Simulation summary

Crystal, Symmetry, Method, Remark, Electronic contribution to the dielectric constant, ε_0 − ε_∞, Refractive index n, Birefringence, sub-bandgap reflectance, Electronic polarisability [Å³ per formula unit]
Mg5CuO6, "C2/m, no. 12", r2SCAN and HSE06, -, 3.33, 7.81, 1.83, 0.066, 0.085, 11.7
Ba3Co3(TeO6)(PO4)2, P321, r2SCAN+U and HSE06, -, 3.14, 7.91, 1.77, 0.042, 0.077, 33.0
HfVF6, Fm-3m, r2SCAN+U and HSE06, has imaginary modes, 2.07, 2.26, 1.44, 0.000, 0.033, 8.50
Ca3Fe2Se6O18, "R-3c, no. 167", r2SCAN+U and HSE06, -, 3.41, 5.67, 1.85, 0.091, 0.088, 43.9